KYIn2Cl6 in R3, +4.5% shear strain between [1-100] and [0001]
functional: DFT-r2SCAN
energy relative to the unstrained cell: 1.168 meV/atom
shear stress: 0.258 GPa

Fe3CoMn2 in #65
functional: MEAM (force field)
remark: without LO-TO splitting
highest zone-center phonon: 252 cm-1

InGa3Al3As7 in R3m, -0.75% biaxial strain in the (0001) plane
functional: BLYP
calculated band gap: 0.43 eV

Hg3Zn3Se4Te2 in P3m1, +1% biaxial strain in the (0001) plane
functional: SOGGA
volume: 27.4 Å³/atom

In7P4As3 in R3m, R3m order with 43% unlike pairs
functional: GFN1-xTB (tight binding)
energy relative to the R3m order with 29% unlike pairs: -2.396 meV/atom

6R-tantalum(IV) selenide in #160
functional: OFR2
calculated band gap: 0.00 eV
expt.: TaSe2 (2H, P63/mmc): band gap = 0 eV (a metal, no gap)

PdNb in #123
functional: PBEsol+DMFT
largest lasting moment of a d shell in the paramagnet: 0.132 μB
largest instantaneous moment of a d shell: 1.760 μB
mass enhancement of the quasiparticles: 1.123

cesium hexafluorostannate(IV) (Cs2SnF6) in #225, in the unit cell of Cs2GeF6
functional: HSE06@PBE
calculated band gap: 8.10 eV

TaZrK2N6 in #123, P4/mmm ordering, 33% unlike pairs
functional: optB88-vdW
density of states within about 0.4 eV of the Fermi level: 1.013 states/eV per atom

MoWNbTe6 in #8
functional: rVV10
density of states within about 0.2 eV of the Fermi level: 0.496 states/eV per atom

PdCo3 in #187
functional: EAM (force field)
shear modulus (Hill average): 56.89 GPa
Young's modulus (Hill average): 154.2 GPa
elastic constant C11: 258.7 GPa
elastic constant C12: 157.5 GPa
elastic constant C13: 121.3 GPa
elastic constant C33: 282.0 GPa

SnInCu in #216
functional: DFT (LDA)
density of states within about 0.2 eV of the Fermi level: 0.366 states/eV per atom
mean Fermi velocity: 11.91 10⁵ m/s

ilmenite-type magnesium metagermanate
functional: DFT (LDA)
hole mass (harmonic mean over directions): 1.970 m_e

In2Al3AsSb4 in R3m
functional: DFT-r2SCAN
elastic constant C33: 104.9 GPa
elastic constant C44: 25.61 GPa
Poisson's ratio (Hill average): 0.267
Vickers hardness (empirical estimate): 4.420 GPa
longitudinal speed of sound in a polycrystal: 4.391 km/s
transverse speed of sound in a polycrystal: 2.475 km/s

Ga2TeSe in P3m1
functional: r²SCAN+D3(BJ)
density: 5.259 g/cm³
mean distance to the nearest neighbour: 2.496 Å
lattice constant a: 3.921 Å
lattice constant c: 16.41 Å
mean distance from the Ga site to its 4 nearest neighbours: 2.530 Å

NiZr2S4 in #8, -1.5% uniaxial deformation along [010]
functional: DFT-r2SCAN
longest distance from Zr to its first shell of neighbours: 2.947 Å
mean transverse strain: 0.358 %

Cu3Mo in #47
functional: optB88-vdW
density of states within about 0.2 eV of the Fermi level: 0.628 states/eV per atom
mean Fermi velocity: 3.685 10⁵ m/s

Sr3Mg2P4 in C2/m
functional: DFT-r2SCAN
volume: 24.5 Å³/atom

AlIr6Sc5 in #71
functional: PET-OMat-S (machine-learned potential)
volume: 16.3 Å³/atom

CH6BF4N3 in #160
functional: HSE06+D3
mean distance to the nearest neighbour: 1.160 Å
shortest distance from B to its first shell of neighbours: 1.384 Å
longest distance from B to its first shell of neighbours: 1.409 Å

CsCrO2 in Fd-3m
functional: DFT-r2SCAN
density of states within about 0.2 eV of the Fermi level: 0.510 states/eV per atom
spin polarisation near the Fermi level: 100 %
largest spin moment on one atom: 2.482 μB

Ru3Ge in #194
functional: PET-OMat-S (machine-learned potential)
remark: without LO-TO splitting
highest zone-center phonon: 238 cm-1

Ba4SbTe2F in #139
functional: DFT-PBEsol
shear modulus (Hill average): 17.02 GPa
Young's modulus (Hill average): 42.34 GPa
elastic constant C11: 75.23 GPa
elastic constant C12: 7.20 GPa
elastic constant C13: 7.13 GPa

Ni3Cu2Al in C2/m
functional: EAM (force field)
remark: doubtful
volume: 12.5 Å³/atom